Computed values

| Formula | Symmetry | System | Functional | Ionization energy [eV] |
|---|---|---|---|---|
| PbCl2-type ThS2(001) surface | #62 | 4.3 Å thick | r2SCAN+D3(BJ) | 7.1 |